{"compound": "rhombohedral oxyfluoride-structured YOF (0001)–Pb (001) interface", "method": "r²SCAN+rVV10 with HSE06 band edges", "n-type Schottky barrier height [eV]": 2.66}
{"compound": "interface between a-Al₀.₆Ge₀.₄O₁.₇ and 4H-SiC", "method": "r²SCAN with hybrid band edges", "remark": "a learned potential made the glass", "valence band offset (barrier for holes from 4H-SiC into Al₀.₆Ge₀.₄O₁.₇) [eV]": 3.064}
{"compound": "ferroelectric orthorhombic HfO₂ (100)/Ni (100)", "method": "r²SCAN+rVV10", "remark": "this method missed its lab check", "bulk static εr of the film material along the surface normal": 18.5, "high-frequency relative permittivity ε∞ of the film's bulk crystal along the interface normal": 4.67}
{"compound": "cubic PbTiO₃ (100) covered by La₂O₂Te (102)", "method": "r²SCAN+rVV10 with HSE06 band edges", "ΔEv (La₂O₂Te relative to PbTiO₃) [eV]": 1.76, "ΔEc (La₂O₂Te relative to PbTiO₃) [eV]": 1.67}
{"compound": "Sn (100)/RuB₂ (001)", "method": "r²SCAN+rVV10", "interfacial work of separation [J/m²]": 2.87, "shortest film–substrate distance [Å]": 2.40, "Φ(Sn) − Φ(RuB₂) [eV]": 0.44}
{"compound": "InGaZnO₄ (112̄0)/CsCl (110)", "method": "r²SCAN+rVV10", "interfacial work of separation [J/m²]": 0.55, "shortest film–substrate distance [Å]": 2.42, "interface dipole Δ [eV]": 1.39}
{"compound": "Cs₂P₃ (111)/GaSb (100)", "method": "r²SCAN+rVV10", "interfacial work of separation [J/m²]": 0.34, "shortest film–substrate distance [Å]": 2.61, "interface dipole Δ [eV]": -2.24}
{"compound": "YScO₃ (001)/SnO₂ (100)", "method": "r²SCAN+rVV10", "interfacial work of separation [J/m²]": 2.91, "shortest film–substrate distance [Å]": 1.99, "interface dipole Δ [eV]": -2.70}